Computed values

At the HISS level, oxygen vacancy with 2 incorporated fluorine atoms near the interface of amorphous Al2O3 on amorphous InGaZnO4 (in the amorphous Al2O3, 2.0 Å away from interface 2) (remark: one site in one model; shallow levels aren't counted) shows a stable charge state q for any E_F in the a-InGaZnO4 gap of 0.00 e.
According to r2SCAN, oxygen vacancy with incorporated fluorine near the interface of amorphous SiO2 on amorphous InGaZnO4, model 2 (in the amorphous SiO2, 5.7 Å away from interface 2) (remark: one site in one model; shallow levels aren't counted) has a stable charge state q for any E_F in the a-InGaZnO4 gap of 1 e.